Calculated properties

| Crystal | Space group | System | Method | Result | expt. |
|---|---|---|---|---|---|
| tetragonal In1 Ru1 Sc2 | P4/mmm, no. 123 | - | hybrid DFT (HSE06) | calculated band gap 0.0 eV | - |
| trigonal LiBiF6 (lithium hexafluorobismuthate) | P312, no. 149 | - | DFT (LDA) | energy of formation -2.4 eV per atom | - |
| rhombohedral AgAlS2 (silver aluminum sulfide) | R-3m, no. 166 | - | HSE06+BSE | refractive index at 589 nm with excitons 2.900 | AgAlS2 (chalcopyrite, I-42d): refractive index 2.3 |
| orthorhombic Nb1 Si1 Ta2 | Ama2, no. 40 | - | hybrid DFT (HSE06) | calculated band gap 0.0 eV | - |
| Y2ZnGeN4 | I-4 | - | hybrid DFT (HSE06) | density 5.335 g/cm³; mean distance to the nearest neighbour 2.003 Å; lattice constant a 4.930 Å; lattice constant c 9.522 Å; mean distance from the Y site to its 4 nearest neighbours 2.247 Å | - |
| tetragonal Ag5 Hf1 | P4/mmm, no. 123 | - | DFT (LDA) | calculated band gap 0.0 eV | - |
| monoclinic PbCl4 (lead tetrachloride) | C2/c, no. 15 | at 3 GPa | r2SCAN+D3(BJ) | lowest optical phonon at the zone centre (negative if imaginary) 38.73 cm⁻¹ | - |
| rhombohedral Ba1 O9 Sc4 Sr2 | R-3m, no. 166 | - | SevenNet-0 (machine-learned potential) | shear modulus (Hill average) 56.78 GPa; Young's modulus (Hill average) 147.0 GPa; elastic constant C11 216.3 GPa; elastic constant C12 75.32 GPa; elastic constant C13 54.92 GPa; elastic constant C33 271.4 GPa | - |